Computed values

1. amorphous InGaZnO4, H atom (neighbours Zn at 1.67 Å (which has 4 O), In at 1.91 Å (5 O); nearest O at 2.31 and 2.31 Å) with the most spin in its sphere at interstitial H (charge 0; as H on metal; nearest metals Zn at 1.7 Å, In at 1.9 Å, Ga at 2.8 Å, Zn at 2.8 Å and In at 2.9 Å): HSE06 on r2SCAN geometries (remark: a learned potential made the glass; the structure isn't a minimum in HSE06; this form is never the stable one in HSE06) A_iso(¹H) 739 MHz, smallest-magnitude principal value of the ¹H hyperfine tensor 736 MHz, intermediate-magnitude principal value of the ¹H hyperfine tensor 737 MHz, ¹H HFCC (largest-magnitude principal component) 742 MHz
2. HfCp(NMe2)3 adsorbed on bare Pt(111), undissociated, 0.94 molecules/nm²: vdW-DF2 shortest N-Pt bond length between adsorbate and surface 2.22 Å
3. ruthenium monoaluminide [Pm-3m, no. 221], freestanding 2.95-nm-thick (110)-oriented thin film, number of atomic layers: 14, T: 300 K, transport axis: [001]: RPBE on rescaled r2SCAN geometries (remark: not checked against measurements; functionals differ widely on its moments) ballistic electrical conductance per unit transverse length 45.2 G₀/nm, specific ballistic conductance Gb/A 1.17 ×10¹⁵ S/m², per-area ballistic conductance ratio (G/A)/(G/A)_bulk 0.944, σ/σ_bulk (same constant τ) 0.780
4. C at the Σ17 (410)[001] symmetric tilt grain boundary in fcc Cu, interstitial dopant, areal concentration 1.26×10¹⁸ m⁻²: r2SCAN + Landauer transport (remark: this method missed its lab check on pure metals' clean boundaries; may not be converged) increase in resistance-area product over the clean boundary 0.167 fΩ m², AR 0.296 fΩ m², mean electron reflectance 25.2 %, Landauer conductance divided by cross-sectional area 0.8505 ×10¹⁵ S/m²